Simulation summary

[PBEsol] CaScLi2Ga2 [P-3m1], +3% biaxial strain in the (0001) plane: lowest optical phonon at the zone centre (negative if imaginary) = 79.17 cm⁻¹
[HSE06] LaAlSeS [Pm]: lattice constant a = 4.230 Å, lattice constant b = 4.097 Å, lattice constant c = 5.773 Å, density = 4.867 g/cm³, mean distance to the nearest neighbour = 2.585 Å, β of the conventional cell = 109.2 °
[PET-OMAD-S (machine-learned potential)] Ag2CuPS4 [I-4]: shear modulus (Hill average) = 18.71 GPa, Young's modulus (Hill average) = 51.72 GPa, elastic constant C11 = 95.12 GPa, elastic constant C12 = 69.20 GPa, elastic constant C13 = 63.22 GPa, elastic constant C33 = 80.96 GPa
[PBEsol] MgSn2BiAs [Cmc21]: density of states within about 0.4 eV of the Fermi level = 0.354 states/eV per atom
[r2SCAN] Cu2AgAl3O6 [C2/m]: bulk modulus = 183 GPa
[PBEsol] Sc2InAlN4 [P3m1]: volume = 13.5 Å³ per atom
[r2SCAN] Sr2AuAl7 [P-4m2]: volume = 21.7 Å³ per atom
[LDA] TiZr3SSe7 [P3m1]: volume = 22.0 Å³ per atom
[PBEsol] Au3ZnAl2 [P4/mmm], on the lattice of Ni3ZnAl2: density of states within about 0.2 eV of the Fermi level = 0.186 states/eV per atom, Drude plasma energy (mean over directions) = 8.190 eV, Drude plasma energy (in the basal plane) = 8.288 eV, Drude plasma energy (along c) = 7.989 eV, resistivity times mean free path, ρλ (mean over directions) = 9.516 10⁻¹⁶ Ω m², resistivity times mean free path, ρλ (in the basal plane) = 9.403 10⁻¹⁶ Ω m²
[PET-OMat-S (machine-learned potential)] CaLa2Pt3 [P4/mmm]: volume = 23.7 Å³ per atom
[HSE06] BaHfAs2O8 [C2/m], on the lattice of BaTiAs2O8: calculated smallest direct gap = 6.184 eV
[r2SCAN] In2GaAlP3Sb [Cm], +2% biaxial strain in the (001) plane: volume = 25.5 Å³ per atom
[PET-OMat-S (machine-learned potential)] La2VNiO6 [R-3] (remark: not the ground state): elastic constant C11 = 243.8 GPa, elastic constant C12 = 146.1 GPa, elastic constant C13 = 101.6 GPa, elastic constant C33 = 234.6 GPa, elastic constant C44 = -30.38 GPa
[PBEsol] SrPdO3 [P6322]: volume = 15.0 Å³ per atom
[EAM (force field)] Ag7Al [Fm-3m]: longitudinal speed of sound in a polycrystal = 3.815 km/s, transverse speed of sound in a polycrystal = 1.778 km/s, elastic Debye temperature = 232.1 K
[HSE12s] LaFeGe [I41md] (remark: not the ground state): calculated band gap = 0.00 eV
[WC] GaIn2AlN4 [Cmmm] (remark: doubtful: it includes the strain energy of another functional's geometry): energy of formation = -0.29 eV per atom
[HSE06] SrLa2CSn [P4/mmm]: density of states within about 0.4 eV of the Fermi level = 0.190 states/eV per atom, highest zone-centre vibration of the computed cell = 428.5 cm⁻¹
[HSE03] ordered LaAl0.5Ga0.5 [Pm]: volume = 29.0 Å³ per atom
[HSE06] Li2Mg2AlGaO6 [C2]: calculated band gap = 6.04 eV
[PBEsol] TiSi4C5 [Imm2]: volume = 10.8 Å³ per atom
[PBEsol] TaTiC2 [Pmmn]: electron-phonon coupling constant λ = 0.480, electrons' mean free path at 300 K = 7.168 nm
[vdW-DF-cx] Mg3Zn2Se5 [I-4m2]: mean electron mass = 0.15 electron masses
[r2SCAN+rVV10] LiMn3S4F2 [P-3m1], +2% uniaxial strain along [11-20], other dimensions held: net moment = 1.20 μB per atom